| compound | case | theory | remark | Φ_n(P away from electrode) − Φ_n(P toward electrode) [eV] |
|---|---|---|---|---|
| Mo(110)/wz-Al₀.₆₇Sc₀.₃₃N(0001)/Mo(110) heterostructure under short-circuit conditions | 8 cation planes thick, ordered alloy with zigzag chains of the rarer cation, bcc Mo strained to fit the film, single domain, with Si in place of all the outermost cations at its top interface, at the top electrode | LDA on r²SCAN+rVV10 geometries | the same calculation in r2SCAN+rVV10 missed its lab check; an interface reacted; includes any change in the interface's bonding | -1.16 |